Simulation summary

intermediate of the gas-phase ligand exchange Ni(acac)2 + Al(CH3)2Cl → Ni(acac)Cl + Al(acac)(CH3)2, triplet, with both the old and the new bonds; acac: acetylacetonate by ωB97X-D3(BJ) (remark: a ground state's spin is unsure) -> entropy at 298 K and 1 bar relative to the separated reactants -195.1 J/(mol K)
hydroxylated (001) face of anatase-phase TiO2 bearing 4.7 terminal OH groups per square nanometer, C atom (in C6H16N2Ti; bonded to 3 H and C; one of 2 alike) of the adsorbed product of the step O-H* + O-Ti(NEtMe)3* → (O)2Ti(NEtMe)2* + HNEtMe (earlier: Ti(NEtMe)4 binds at O-H and loses NEtMe as HNEtMe), adsorbed at a surface density of 0.78 × 10¹⁴ per cm² by r2SCAN ΔSCF on r2SCAN+rVV10 geometries (remark: its lab check passed, but had no case like this; the real surface's full reconstruction is left out; the product may have lower forms) -> core-level C 1s binding energy (from the vacuum level of the adsorbate-free surface, calibrated to one measured line) 290.28 eV
a Ge dangling bond (backed by three O) with added NH2 near the interface of GeO2 on Ge(001), 3.6 Å into the amorphous GeO2 from interface 2 by r2SCAN (remark: one site in one model; a nearby site is lower; a lower state of another sort isn't counted; the site was built around H, so may be tight; a lower structure may be missing; not checked against measurements) -> passivation reaction energy (negative if exothermic) exchanging atoms with N2 molecules and H2 molecules (Fermi level at mid-gap of Ge) -2.08 eV, passivation reaction energy (negative if exothermic) from NH3, releasing 1/2 H2 (Fermi level at mid-gap of Ge) -1.09 eV
Ti-doped polar orthorhombic Hf0.75Zr0.25O2 (Pca2₁) with Ti on 6.25% of cation sites, stress-free, single Hf23Zr7Ti2O64 special quasirandom structure, collective polarization reversal through the nonpolar tetragonal intermediate by r2SCAN+rVV10 -> mean travel of the anions relative to the cations 0.568 Å, effective charge of an anion over its travel -1.96 e
m-zirconium oxide, calcium–tantalum complex (Ca_Zr–Ta_Zr), charge 0, spin 1/2, about C1 symmetry, nucleus: Ta with 7 O at 1.85 to 2.27 Å, part of the defect, 4.4 Å from the atom with the most spin by r2SCAN on HSE06 geometries (remark: this charge is never the stable one) -> net spin on the atom (in its Voronoi cell) 0.000 electrons
an α-In2Se3-type monolayer of AlGaSeTe2 (Te-Al-Se-Ga-Te from the bottom), the polar form is the one with its fourfold metal below, in a form with one metal between sixfold and fourfold, on the polar form's lattice by LDA (remark: not checked against measurements; the gap closes away from the polar form, so it's sensitive to the k-mesh; the polar form is unstable) -> energy relative to the polar form 27.03 meV per 5-atom cell
one He atom on free-standing monolayer 1H-MoTe2 with one Te vacancy in the upper face by r2SCAN+rVV10 (remark: r2SCAN+rVV10 missed its lab check on the few such cases measured) -> energy relative to the free gas (at the transition state for passing through) 3.79 eV, adsorption energy (in its physisorption well on the upper side, negative if bound) -0.019 eV, barrier to pass through the sheet from its physisorption well on the upper side 3.81 eV
rhombohedral barium titanium oxide, bismuth on the barium site by DD-RSH-CAM (remark: a further charge may be stable) -> highest stable charge 1 e, lowest stable charge 0.00 e